{"formula": "AuCd-type MoPt", "case": "(001) surface", "xc": "DFT (r2SCAN)", "E_surf [J/m²]": 2.4}
{"formula": "gamma-MgH2", "case": "(001) surface", "xc": "r2SCAN+rVV10", "E_surf [J/m²]": 0.8}
{"formula": "ScHf2NbCo8", "sg": "R3m, no. 160", "case": "(11-20) surface, spin-unpolarized", "xc": "DFT (PBEsol)", "E_surf [J/m²]": 2.7}
{"formula": "Nb11W5", "sg": "Pm-3m", "case": "(100) surface", "xc": "DFT (r2SCAN)", "E_surf [J/m²]": 3.0}